DFT results

polar orthorhombic (Pca21) ZrO2 with Ti on 18.8% of the cation sites (stress-free, one quasi-random Zr26Ti6O64 cell, uniform polarization reversal with oxygen crossing the cation planes, through Pbcm) was studied in r²SCAN+rVV10 (remark: this method missed its lab check; real films switch at far lower fields), where its ideal coercive field from the steepest point of the switching energy profile, forward equals 10.7 MV/cm and its intrinsic coercive field from the maximum slope of the switching path, backward equals 10.8 MV/cm.
ZrO₂:Sc (Pca2₁, 6.25% cation-site substitution, 1.56% of O sites vacant for charge balance) ((111) layer under equibiaxial strain of +2%, one Zr₃₀Sc₂O₆₃ special quasi-random cell, domain-wall-free switching through Pbcm with oxygen displaced across the cation layers) was studied in DFT (LDA) (remark: the same calculation in r2SCAN+rVV10 missed its lab check; real films switch at far lower fields), where its ideal coercive field from the steepest point of the switching energy profile, forward equals 16.9 MV/cm and its intrinsic coercive field from the maximum slope of the switching path, backward equals 17.2 MV/cm.
Within r²SCAN+rVV10, polar orthorhombic (Pca21) ZrO2 with Ge on 6.25% of the cation sites ((001) film at -2% biaxial strain, one quasi-random Zr30Ge2O64 cell, uniform polarization reversal with oxygen crossing the cation planes, through Pbcm) (remark: this method missed its lab check; real films switch at far lower fields) is found to have an ideal coercive field from the steepest point of the switching energy profile, forward of 13.5 MV/cm and an intrinsic coercive field from the maximum slope of the switching path, backward of 13.8 MV/cm.
Within r²SCAN+rVV10, zinc- and vanadium-codoped wurtzite AlN, with 33.3% and 16.7% of cation sites occupied, respectively (zero stress, one Al₂₄Zn₁₆V₈N₄₈ SQS supercell, coherent switching path through the planar layered-hexagonal structure) (remark: this method missed its lab check; real films switch at far lower fields) is found to have an ideal coercive field from the steepest point of the switching energy profile, forward of 19.8 MV/cm and an intrinsic coercive field from the maximum slope of the switching path, backward of 19.9 MV/cm.
Within DFT-r2SCAN, charge-compensated Al/Ga co-doped polar orthorhombic Hf₀.₅Zr₀.₅O₂ (Pca2_1) with Al on 3.12% and Ga on 3.12% of cation sites and vacancies on 1.56% of O sites (mechanically free, single SQS configuration Hf₁₅Zr₁₅AlGaO₆₃, uniform polarization flip, spacer layers turn polar and polar layers turn into spacers) (remark: the same calculation in r2SCAN+rVV10 missed its lab check; real films switch at far lower fields) is found to have an ideal coercive field from the steepest point of the switching energy profile, forward of 8.6 MV/cm and an intrinsic coercive field from the maximum slope of the switching path, backward of 5.5 MV/cm.
Within DFT-r2SCAN, HfO₂:(Lu,Ta) in the polar Pca2₁ phase, on 3.12% and 3.12% of cation sites respectively (unstressed, one Hf₃₀LuTaO₆₄ SQS, uniform polarization inversion, polar → tetragonal → reversed polar) (remark: the same calculation in r2SCAN+rVV10 missed its lab check; real films switch at far lower fields) is found to have an ideal coercive field from the steepest point of the switching energy profile, forward of 19.8 MV/cm and an intrinsic coercive field from the maximum slope of the switching path, backward of 19.6 MV/cm.
Within DFT (LDA), wurtzite ZnO with Mg on 33.3% of the cation sites ((0001) film at 0% biaxial strain, one quasi-random Zn32Mg16O48 cell, uniform polarization reversal through the layered hexagonal structure) (remark: the same calculation in r2SCAN+rVV10 missed its lab check; real films switch at far lower fields) is found to have an ideal coercive field from the steepest point of the switching energy profile, forward of 24.8 MV/cm and an intrinsic coercive field from the maximum slope of the switching path, backward of 24.8 MV/cm.
Within DFT-r2SCAN, wurtzite GaN doped with 41.7% Sc on the cation sites (zero stress, one Ga₂₈Sc₂₀N₄₈ SQS supercell, coherent switching path through the planar layered-hexagonal structure) (remark: the same calculation in r2SCAN+rVV10 missed its lab check; real films switch at far lower fields) is found to have an ideal coercive field from the steepest point of the switching energy profile, forward of 14.2 MV/cm and an intrinsic coercive field from the maximum slope of the switching path, backward of 14.3 MV/cm.